{"formula": "2H-MoS₂", "case": "carbon replacing sulfur, 2H polytype, at the measured lattice, charge 0, atom: S with 3 Mo at 2.44 Å and 1 C at 2.54 Å, 2.5 Å from the defect", "xc": "r²SCAN ΔSCF", "remark": "such values missed their lab check, which had only other elements", "S 2p core-level binding energy shift from the defect-free crystal [eV]": -0.10, "initial-state contribution to the S 2p core-level shift relative to the perfect crystal [eV]": 0.07, "final-state term of the S 2p CLS (referenced to the defect-free bulk) [eV]": -0.17}
{"formula": "α-quartz O₂Si", "case": "sulfur-tin pair (S_O–Sn_Si), charge 0, atom: S with 1 Si at 2.08 Å and 1 Sn at 2.31 Å, part of the defect", "xc": "r²SCAN ΔSCF", "remark": "such values missed their lab check, which had only other elements", "ΔEB(S 2p) relative to S_O (q = 0) [eV]": 0.25, "initial-state component of the S 2p XPS chemical shift, referenced to sulfur substituting for oxygen in the 0 charge state [eV]": 0.56, "final-state component of the S 2p CLS (vs. S_O with q = 0) [eV]": -0.31}
{"formula": "diamond cubic Si", "case": "sulfur-sulfur pair (S_Si–S_Si), charge 0, atom: S with 3 Si at 2.30 to 2.31 Å, part of the defect", "xc": "r²SCAN ΔSCF", "remark": "such values missed their lab check, which had only other elements; one k-point can split like atoms by about 0.3 eV; less sure, as charge may have moved towards the hole", "ΔEB(S 2p) relative to S_Si (q = 0) [eV]": -0.47, "final-state component of the S 2p CLS (vs. S_Si with q = 0) [eV]": 0.20}
{"formula": "monoclinic HfO₂", "case": "carbon-sulfur pair (C_O–S_O), charge 0, on the O site with 3 Hf at 2.04 to 2.14 Å and the O site with 4 Hf at 2.14 to 2.25 Å, atom: S with 1 C at 1.82 Å and 6 Hf at 2.51 to 3.04 Å, part of the defect", "xc": "HSE06 ΔSCF on r²SCAN geometries", "remark": "such values missed their lab check, which had only other elements", "ΔEB(S 2p) relative to S_O (q = 0) [eV]": 1.63}
{"formula": "tungstenite (S₂W)", "sg": "P6₃/mmc, hexagonal", "case": "nitrogen-nitrogen pair (N_S–N_S), 2H polytype, at the measured lattice, charge 0, atom: S with 3 W at 2.42 to 2.45 Å and 1 N at 2.71 Å, 2.7 Å from the defect", "xc": "PBEsol ΔSCF on r²SCAN geometries", "remark": "such values missed their lab check, which had only other elements", "S 2p core-level binding energy shift from the defect-free crystal [eV]": -0.31}